A slab model of the (110) surface of ThSb (~11 Å thick, outermost Th replaced by La) was studied in r²SCAN, where its N(E) within ~0.2 eV of EF equals 0.718 states/eV per atom. Ga substituting for Sn (6-fold site) in YV6Sn6 in P6/mmm (1 in 18) was studied in HSE, where its N(E) within ~0.4 eV of EF equals 0.400 states/eV per atom. An Au dopant on an Ag site (next to 8 Ag and 4 Sn) in triclinic Sn2Ag5 in P-1 (substitution level 1/20) was studied in WC (remark: doubtful: it includes the strain energy of another functional's geometry), where its ΔE_sub equals -0.2 eV. Within r²SCAN, Ca2Bi2Te3SeBr2 in Cm is found to have a mean atomic volume of 35 Å3/atom.